| Crystal | Symmetry | Functional | Direct absorption edge (α = 1 μm⁻¹) [eV] | Calculated absorption onset energy minus bandgap [eV] | Direct absorption edge (α = 10 μm⁻¹) [eV] | Linear absorption coefficient (direct transitions, 589 nm) [per μm] | Ideal solar cell efficiency for a 0.5 μm thick absorber with direct absorption only [%] |
|---|---|---|---|---|---|---|---|
| Ba$_2$OSe | Pmn2$_1$ | r2SCAN+rVV10 shifted to the HSE06 gap | 2.96 | 0.07 | 3.82 | 0.00 | 4.6 |
| Tl$_2$YP$_2$S$_7$ | C2/c | r2SCAN+rVV10 shifted to the HSE06 gap | 3.48 | 0.38 | 3.99 | 0.00 | 1.7 |
| AgScF$_4$ | P2$_1$/c | r2SCAN shifted to the HSE06 gap | 5.22 | 0.97 | 5.95 | 0.00 | 0.0 |
| BiTa2O6F | Imma | r2SCAN shifted to the HSE06 gap+SOC | 3.69 | 0.39 | 4.50 | 0.00 | 0.7 |
| FrCoF$_6$ | P-1 | r2SCAN+U shifted to the HSE06 gap | 2.96 | 0.10 | 3.58 | 0.00 | 4.4 |
| Rb$_2$CuMgCl$_5$ | Cmc2$_1$ | r2SCAN+rVV10 shifted to the HSE06 gap | 4.18 | 0.31 | 6.65 | 0.00 | 0.0 |
| C$_{14}$H$_{10}$BrN$_3$ | Cc | r2SCAN+rVV10 shifted to the HSE06 gap | 3.00 | 0.19 | 3.01 | 0.00 | 3.7 |
| Na$_2$Mn$_2$Si$_2$O$_7$ | P2$_1$/c | r2SCAN+U shifted to the HSE06 gap | 4.82 | 0.93 | 6.61 | 0.00 | 0.0 |